| compound | space group | theory | remark | formation energy per atom [eV/atom] |
|---|---|---|---|---|
| tetragonal CoNiAl₂ | P4/mmm | LDA | doubtful: it includes the strain energy of another functional's geometry | -0.6 |
| monoclinic Ca₂Ti₂MnO₈ | C2/m | GGA-PBEsol | - | -2.9 |
| orthorhombic PdNiSi₂ | Pmn2₁ | RPBE | doubtful: it includes the strain energy of another functional's geometry | -0.4 |
| rhombohedral PdPtF₆ | R-3 | GGA-PBEsol | doubtful: it includes the strain energy of another functional's geometry | -1.2 |